DFT results

| Crystal | Space group | Theory | ΔH$_{f}$ [eV/atom] |
|---|---|---|---|
| Zr$_{13}$Ni$_{3}$Cu$_{17}$Al | P1 | r2SCAN | -0.23 |
| TiOBr | Pmmn | HSE06+D3 | -2.38 |